sodium hexachlorotitanate (P-3m1, #164) was studied in PET-OMat-S (machine-learned potential) (remark: doubtful: it relaxed to a cell whose proportions differ from the given one's by over 8%), where its min. optical phonon freq. at Γ (imag. as negative) equals -66.18 cm-1.
HfAl2Mn3 (P4/mmm, #123) was studied in PET-OMat-S (machine-learned potential) (remark: doubtful: it relaxed to a cell whose proportions differ from the given one's by over 8%), where its min. optical phonon freq. at Γ (imag. as negative) equals 112.5 cm-1.
Ta3WCo2 (Fmm2) (+1.5% biaxial strain in the (001) plane, other dimensions held) was studied in r²SCAN, where its min. optical phonon freq. at Γ (imag. as negative) equals 82.25 cm-1.
BaGaInS4 (P4/nbm, #125) was studied in SevenNet-0 (machine-learned potential), where its min. optical phonon freq. at Γ (imag. as negative) equals 35.65 cm-1.
InGa2BAs4 (R3m, #160) (-2.4% biaxial (0001) strain at constant perpendicular cell length) was studied in PET-MAD-S 1.6 (machine-learned potential), where its min. optical phonon freq. at Γ (imag. as negative) equals 41.50 cm-1.
Ba3SrNb2O9 (P-3m1) (-1.5% biaxial strain in the (10-10) plane) was studied in HSE06, where its min. optical phonon freq. at Γ (imag. as negative) equals -100.2 cm-1.
Within vdW-DF2, B19 WIr is found to have a min. optical phonon freq. at Γ (imag. as negative) of 79.19 cm-1.
Sr3In2O5Se (P4/mmm, #123) (cell parameters taken from Ba3In2O5Se) was studied in PBEsol, where its min. optical phonon freq. at Γ (imag. as negative) equals -105.4 cm-1.
Sb6S3Se2Te4 (Cm, #8) (at a pressure of 4.5 GPa) was studied in PET-OMat-S+D3(BJ) (machine-learned potential), where its min. optical phonon freq. at Γ (imag. as negative) equals 45.62 cm-1.
Within r²SCAN, beta-mercury sulfide (F-43m, #216) (ε = +1% along [001], all other strain components zero) is found to have a min. optical phonon freq. at Γ (imag. as negative) of 152.5 cm-1.
Within rVV10+SOC, Zr3S2Se4 (P-3m1, #164) (-2% equibiaxial strain in (0001)) is found to have a min. optical phonon freq. at Γ (imag. as negative) of 21.96 cm-1.
La2GaAl2Ge (P-6m2, #187) was studied in PET-OMat-S (machine-learned potential), where its min. optical phonon freq. at Γ (imag. as negative) equals 53.45 cm-1.
Within r²SCAN, Al2BAs3 (I-4m2, #119) (-0.75% equibiaxial strain in (001)) is found to have a min. optical phonon freq. at Γ (imag. as negative) of 93.28 cm-1, an orientation-averaged phonon thermal conductivity at 300 K of 49.47 W m⁻¹ K⁻¹, a phonon thermal conductivity κph in the plane normal to c at 300 K of 55.66 W m⁻¹ K⁻¹ and an isotropic average of the lattice thermal conductivity tensor at 300 K in the absence of isotopic disorder of 49.85 W m⁻¹ K⁻¹.
Within MACE-MPA-0 (machine-learned potential), IrPdCuAl (F-43m) (-0.5% uniaxial strain along [110]) is found to have a min. optical phonon freq. at Γ (imag. as negative) of 139.7 cm-1.
HfZr4TaN6 (P3m1, #156) was studied in PBEsol, where its min. optical phonon freq. at Γ (imag. as negative) equals 67.78 cm-1, its phonon-limited in-plane resistivity ρab at 300 K equals 56.36 μΩ·cm, its phonon-limited resistivity along the c axis at 300 K equals 14.73 μΩ·cm, its electron-phonon coupling constant λ equals 0.456 and its electron MFP at 300 K equals 6.275 nm.
Within HISS, SrAg5 (F-43m, #216) (at a pressure of 2 GPa) is found to have a min. optical phonon freq. at Γ (imag. as negative) of 55.50 cm-1.
Within PET-MAD-S 1.6 (machine-learned potential), Sn7C (P-43m, #215) is found to have a min. optical phonon freq. at Γ (imag. as negative) of 50.51 cm-1.
La2AsTe (P4/mmm) (on the lattice of La2AsSe) was studied in N12, where its min. optical phonon freq. at Γ (imag. as negative) equals 66.51 cm-1.
Y2Se3 (Fddd) (on the lattice of Y2S3) was studied in PBEsol, where its min. optical phonon freq. at Γ (imag. as negative) equals 42.55 cm-1.
Ti6Nb2VZn3 (Cmmm, #65) (-2.4% equibiaxial strain in (001)) was studied in PET-OMat-S (machine-learned potential), where its min. optical phonon freq. at Γ (imag. as negative) equals 59.81 cm-1.
Ag2InAlS2Se2 (P1) was studied in MACE-MPA-0 (machine-learned potential), where its min. optical phonon freq. at Γ (imag. as negative) equals 31.92 cm-1.
TaIr2Cu (P4/mmm) was studied in LDA, where its min. optical phonon freq. at Γ (imag. as negative) equals 107.5 cm-1.
Within r²SCAN, HfNbCu (P4/nmm, #129) is found to have a min. optical phonon freq. at Γ (imag. as negative) of 62.62 cm-1.
Within PBEsol, Ti3Bi2 (R-3m, #166) is found to have a min. optical phonon freq. at Γ (imag. as negative) of 75.26 cm-1.
Within PBEsol, Ta2Cr3Mn (R-3m) is found to have a min. optical phonon freq. at Γ (imag. as negative) of 144.3 cm-1.
ordered Mg0.4Cd0.4Hg0.2Te (Imm2, #44) (-0.8% equibiaxial strain in (100)) was studied in r²SCAN, where its min. optical phonon freq. at Γ (imag. as negative) equals 22.64 cm-1, its average high-frequency dielectric constant equals 6.968 and its long-wavelength index of refraction (isotropic average) equals 2.640.
Within rVV10, HfMoS3Te (P3m1, #156) (at a pressure of 1 GPa) is found to have a min. optical phonon freq. at Γ (imag. as negative) of 23.35 cm-1.
Within r²SCAN, ordered Rb0.5Cs0.5PbAs (C2/m, #12) is found to have a min. optical phonon freq. at Γ (imag. as negative) of 31.75 cm-1.
Zr3CN (R32, #155) was studied in SevenNet-0 (machine-learned potential), where its min. optical phonon freq. at Γ (imag. as negative) equals 123.3 cm-1.
CaAu2AgZn2 (P-3m1, #164) (-3% equibiaxial strain in (0001)) was studied in r²SCAN, where its min. optical phonon freq. at Γ (imag. as negative) equals 61.66 cm-1.
Within rVV10, TlCdFBr2 (P2_1/m, #11) is found to have a min. optical phonon freq. at Γ (imag. as negative) of 34.48 cm-1.
Within SevenNet-0 (machine-learned potential), ZnB2GeO6 (R-3, #148) is found to have a min. optical phonon freq. at Γ (imag. as negative) of 147.9 cm-1.